Computed values

AlN(10-10), with one NH2 on each top Al and one H on each top N, band of the symmetric N-H stretch of weakly hydrogen-bonded NH2 bonded to Al (4 modes per cell) at the reacting site after the step N-H* + MoO2Cl2 → N-MoO2Cl* + HCl, 0.9 nm² cell
functional: DFT-PBEsol
remark: the product may have lower forms
intensity-weighted average harmonic wavenumber: 3308 cm^-1

β-Si$_3$N$_4$, Ta-on-Si substitution, total magnetization (μB): 0 for q = +1, 1 for q = 0
functional: HISS
ΔQ in the one-dimensional configuration coordinate diagram (+1/0): 1.71 amu^½ Å
maximum atomic displacement between charge states +1 and 0: 0.11 Å

low-density amorphous form of SiO$_2$, one N2 molecule, at the transition state in the bottleneck of one simulation cell, centered 2.66 Å from the nearest atom of the unperturbed glass, shortest contact N···O 2.74 Å
functional: r2SCAN+rVV10
remark: the glass is a bond-switching model; what the saddle joins is unconfirmed; the barrier is only a lower bound for its path; one of the path's saddles is unconfirmed, so the barrier may be too low
net Bader charge on the molecule: -0.01 e
molecular bond distance d$_{mol}$: 1.115 Å
displacement of the most displaced atom of the amorphous host: 0.17 Å
glass-network distortion energy ΔE$_{dist}$: 0.06 eV

InGaZnO$_4$ (P2/m, #10), Se-on-O substitution, cation-ordered structure, O site coordinated by 1 Ga + 3 In, average distance 2.15 Å, total magnetic moment 1 μB for q = +3 and 0 μB for q = +2, metastable configuration for q = +2
functional: DD-r2SCAN
remark: it has rearranged away from the named sites; one charge is never the lowest (negative U); an unsure charge correction
ΔQ in the one-dimensional configuration coordinate diagram (+3/+2): 8.71 amu^½ Å
maximum atomic displacement between charge states +3 and +2: 0.78 Å

gaseous ZnCl2(PH3)
functional: PBE0-D3(BJ)
r(Zn-Cl) between the central atom and the ligand: 2.124 Å
r(Zn-P) between the central atom and the ligand: 2.514 Å
intrinsic atomic orbital charge on the central Zn: 1.34 e
central-atom Zn charge from Bader charge analysis: 1.06 e

zinc-blende-type AlN alloyed with Gd at a cation fraction of 25%, σ = 0, single SQS configuration, Al$_{36}$Gd$_{12}$N$_{48}$
functional: DFT-PBEsol
remark: not checked against measurements
ΔE relative to wurtzite: 102.3 meV per formula unit

HF + Si(OH)(GeH$_3$)(SiH$_3$)$_2$ reaction yielding SiF(OH)(GeH$_3$)(SiH$_3$) + SiH$_4$ in water, undissociated solutes at 1 mol L⁻¹ in pure water, no explicit solvent molecules
functional: r2SCAN-D4/SMD//B3LYP-D4
remark: checked against only a few measurements; the continuum hydrates HF too weakly
Gibbs free energy change for the reaction at 25 °C: -128.3 kJ mol⁻¹

gas-phase EI fragmentation pathway (SiF$_3$)$_2$O + e⁻ → [SiF$_3$O]⁺ + SiF$_3$ + 2e⁻, parent molecule: hexafluorodisiloxane
functional: PBE0-D3(BJ)//ωB97X-D3(BJ)
remark: not checked against measurements
thermochemical onset at 0 K: 18.75 eV

vacancy-compensated Sc-doped Pca2₁ HfO$_2$, Sc on 18.8% of cation sites and vacancies on 4.69% of O sites, no applied stress, random alloy modelled by one Hf$_{26}$Sc$_6$O$_{61}$ SQS, single-domain, axis convention: 1 the longest axis, 3 parallel to P on the fluorite-referenced branch
functional: DFT-r2SCAN
remark: not checked against measurements; the polar phase is strongly distorted; a more distorted form of the stress-free polar phase is lower; functionals disagree widely
piezoelectric coefficient e$_{33}$: 0.28 C/m²

H-terminated Si(100)-(2×1) (one H per dimer atom), B atom (in B2H5; bonded to 4 H and B) of the adsorbed product of the step Si-H* + B2H6 → Si-B2H5* + H2, at a coverage of 0.85/nm²
functional: r2SCAN ΔSCF on r2SCAN+rVV10 geometries
remark: not checked against measurements; the product may have lower forms
initial-state B 1s binding energy shift with respect to B bound to 4 H and another B in gaseous B$_2$H$_6$: 0.30 eV

the aqueous cleavage of the Si-O bond of Si(OH)F2-OSiH3 (a cluster model of SiO2) by HF2⁻, no further explicit waters, etchant at 1 mol/L, associative path
functional: ωB97M-V/SMD//B3LYP-D4
remark: this method missed its lab check; with so few waters the separated reactants lie too high, so the etchant seems too reactive
gas-phase ΔE$_{el}$ part of the activation Gibbs energy at 25 °C: 37.5 kJ mol⁻¹
continuum solvation component of the Gibbs free energy barrier at 25 °C: 11.1 kJ mol⁻¹
ΔZPE term of the free-energy barrier ΔG‡ at 25 °C: -3.5 kJ mol⁻¹
thermal enthalpy correction to ΔG‡ (excluding ZPE) at 25 °C: -1.7 kJ mol⁻¹
−TΔS‡ at 25 °C: 3.6 kJ mol⁻¹

4H-SiC, interstitial Ru atom, lowest formation energy configuration for each q
functional: DD-r2SCAN
remark: not checked against measurements
charge-state transition level (2+/+) referenced to the VBM: 2.20 eV
shift per unit pressure of the (+2/+1) defect level measured from the valence band edge, E$_T$ − E$_V$: 13 meV/GPa
d(E$_C$ − E$_T$)/dp, +2/+1 level: -10 meV/GPa

180° DW on (010) in o-ZrO$_2$ (Pca21), with the tetragonal pattern reversed and the polar layers shifted by half a cell, strained across the polar axis by -1.5% along a and 0% along b
functional: DFT-r2SCAN
remark: not checked against measurements; the cell's two walls differ
areal energy density of the domain wall: 257.2 mJ/m²
areal energy barrier for the whole domain wall to move by one step, oxygen not leaving its cation tetrahedron: 231.1 mJ/m²

SiCl$_3$F_ad → SiCl$_2$F_ad + Cl_ad on δ-Ni$_2$Si (100) (Ni-terminated, axes b < a < c)
functional: harmonic transition-state theory on RPBE//rev-vdW-DF2
log10 of the backward rate constant in site⁻¹ s⁻¹ at 300 °C and unit coverages: 0.1
log10 of the reactive sticking probability at 300 °C: -9.4

gaseous Pt(MeCp)Me, name: methyl(methylcyclopentadienyl)platinum
functional: ωB97M-V//ωB97X-D3(BJ)
remark: a ground state's spin is unsure
ground-state 2S + 1 value: 1

zinc blende Al0.75Sc0.25N with Gd on 12.5% of the cation sites, stress-free, one quasi-random Al30Sc12Gd6N48 cell
functional: DFT-PBEsol
remark: not checked against measurements
ΔE relative to wurtzite: 107.9 meV per formula unit

baddeleyite-type HfO$_2$, O interstitial complexed with a Si-on-Hf substitution, charge +1, spin 1/2, about C1 symmetry, nucleus: O with 3 Hf at 2.04 to 2.10 Å, 2.51 Å from the atom with the most spin
functional: PBEsol on HSE06 geometries
isotropic ¹⁷O HFCC: -3.13 MHz
¹⁷O dipolar hyperfine coupling T (A∥ = a$_{iso}$ + 2T): -5.60 MHz
C$_Q$(¹⁷O): 2.08 MHz
net spin within the atom's Voronoi cell: 0.034 electrons

surface-hydroxylated α-Al$_2$O$_3$(0001) with bridge-bonded OH at an areal density of 15.3 nm⁻², band of the bend of OH bonded to two Al (mixed with the bend of OH bonded to two Al and Hf; the 2nd highest in wavenumber of 3 such; one mode per cell) at the reacting site after the step O-H* + Hf(OMe)4 → O-Hf(OMe)3* + MeOH, 1.4 nm² supercell
functional: DFT-PBEsol
remark: not checked against measurements; the product may have lower forms; rough, from few k-points
infrared intensity per cell, sum of the two in-plane polarizations: 28 km/mol

ZnO (P6$_3$mc, #186), Zn-site Mg at an IDB* on the (10-10) plane, charge state 0
functional: HSE06 on r2SCAN geometries
remark: not checked against measurements
E$_{seg}$ at the site nearest the fault plane, negative for binding: -0.005 eV
segregation energy at the lowest-energy site near the fault (negative = bound): -0.015 eV

BH3 adsorbed on bare NiSi(010), in the setting Pnma, whose b is the shortest axis, coverage 0.89 per nm², intact
functional: RPBE
remark: the thin slab distorts; the surface is metastable, as it has a lower form
shortest B-Ni bond length between adsorbate and surface: 2.16 Å

YAl$_3$N$_4$ (Cm, #8), As-on-N substitution, ordered alloy, Wyckoff position 2a, neighbors: 4 Al, mean distance 2.02 Å, optimal growth conditions for incorporation on this site, element-referenced chemical potentials As: -0.75 eV, N: -1.03 eV
functional: r2SCAN with HSE06 band edges
remark: a lower state may be missing; the host itself is unstable; the chemical potentials are unsure; an unsure finite-size correction; not checked against measurements
charge-state +4 formation energy (E$_F$ at the VB maximum): -1.16 eV
charge-state +3 formation energy (E$_F$ at the VB maximum): -1.25 eV

glassy Ga$_2$O$_3$, Ga atom (neighbours O at 1.88, 1.88, 1.91, 2.02 and 2.12 Å; nearest metal Ga at 2.98 Å; 2.51 Å from the defect) at interstitial H (charge 0; as H on metal; nearest metals Ga at 1.8 Å, Ga at 2.5 Å, Ga at 2.5 Å, Ga at 2.8 Å and Ga at 3.0 Å)
functional: DFT-r2SCAN
remark: a learned potential made the glass; this method's Ga and In couplings were 30 to 70% too small in two measured radicals; the isotropic part lacks core polarization; this form is never the stable one in HSE06
isotropic component of the ⁶⁹Ga hyperfine coupling tensor: -34.9 MHz
principal value of A(⁶⁹Ga) with the smallest magnitude: -33.8 MHz
intermediate-magnitude ⁶⁹Ga A-tensor principal component: -35.0 MHz
largest-magnitude principal value of the ⁶⁹Ga hyperfine tensor: -35.8 MHz

gas-phase dissociative ionization e⁻ + ZrCpF → ZrF + Cp⁺ + 2 e⁻
functional: ωB97M-V//ωB97X-D3(BJ)
remark: not checked against measurements; a ground state's spin is unsure
thermochemical onset at 0 K: 12.87 eV

the gas-phase reaction Sb(SiMe3)3 → Sb(SiMe3)2 + SiMe3
functional: CCSD(T)//PBE0-D3(BJ)
bond dissociation enthalpy, ΔH_298: 271.9 kJ mol⁻¹

dissociation of adsorbed SiBr$_3$N(CH$_3$)$_2$ into adsorbed N(CH$_3$)$_2$ and SiBr$_3$ on the Si-terminated TaSi$_2$(10-12) surface
functional: RPBE//rev-vdW-DF2
remark: the reactant is unbound in this method, so this means little
energy barrier for the surface reaction from the adsorbed initial state: 1.29 eV

W atom dissolved interstitially in amorphous W$_{36}$Si$_{14}$N$_{50}$, optimized from starting points in the largest free-volume pockets, avg. over sites
functional: DFT-r2SCAN
remark: a learned potential made the glass
QTAIM charge of W at the saddle point of the hop with the smallest migration barrier: 1.42 e
volume assigned to tungsten by Bader partitioning at the transition state of the lowest-activation-energy hop: 14.5 Å3
μ(W) at the saddle point, lowest-barrier hop: 0.1 μB
nearest-neighbor distance of W at the saddle point of the lowest-barrier hop: 1.95 Å

O vacancy close to the Si(001)/Si$_2$N$_2$O interface, within a-Si$_2$N$_2$O, 2.3 Å beyond interface 2, first shell of 2 Si
functional: DFT-HSE06
remark: one site in one model; one charge is only metastable; includes a wider rearrangement of the stack; this method missed its lab check; includes rebonding
ΔQ = (Σ m$_i$ ΔR_i²)^½ between charge states +1 and 0: 16.6 amu^½ Å

surface dissociation step IrI$_2$* + * → IrI* + I* on Al/Ir-terminated IrAl(110)
functional: harmonic transition-state theory on r2SCAN+rVV10//rev-vdW-DF2
remark: the same calculation in rev-vdW-DF2 missed its lab check on barriers
log10 of the forward rate constant in s⁻¹ at 200 °C: 4.8
log10 of the forward rate constant in s⁻¹ at 300 °C: 6.2
log10 of the forward rate constant in s⁻¹ at 400 °C: 7.1
log10 of the backward rate constant in site⁻¹ s⁻¹ at 300 °C and unit coverages: 10.6

Σ3 (112)[1-10] symmetric tilt grain boundary of CsCl-structured NiAl with substitutional Mo on Al sites, number of solute atoms per unit GB area = 1.24 nm⁻²
functional: DFT-r2SCAN
minimum Mo-Ni distance: 2.48 Å
minimum Mo-Al distance: 2.54 Å
additional expansion perpendicular to the boundary plane vs. the clean boundary: 0.03 Å

amorphous In-Zn oxide (In:Zn = 5:1), O atom (bonded to 3 In; 2.92 Å from the defect) (the lower in coupling of 2 such) at interstitial H (charge -1; as H on metal; nearest metals In at 1.8 Å, In at 2.6 Å, In at 2.7 Å, In at 3.0 Å and In at 3.1 Å)
functional: DFT-r2SCAN
remark: such values missed their lab check; a learned potential made the glass; usually not the lowest form at this charge
¹⁷O NMR quadrupolar coupling parameter C_Q: -4.34 MHz
quadrupole asymmetry parameter η: 0.41

Hacac adsorbed on Si-terminated PtSi(011) (axes b < a < c), Hacac: acetylacetone (enol)
functional: detailed balance with unit sticking on rev-vdW-DF2
remark: this method missed its lab check on binding energies
common logarithm of the desorption rate coefficient k$_{des}$ in s⁻¹ at 200 °C: -1.5
common logarithm of the desorption rate coefficient k$_{des}$ in s⁻¹ at 300 °C: 2.0
common logarithm of the desorption rate coefficient k$_{des}$ in s⁻¹ at 400 °C: 4.4

gaseous PtI3
functional: PBE0-D3(BJ)
d$_{min}$(Pt-I), central atom to ligand: 2.462 Å
longest center-to-ligand Pt-I distance: 2.492 Å
intrinsic atomic orbital charge on the central Pt: 0.36 e
central-atom Pt charge from Bader charge analysis: 0.07 e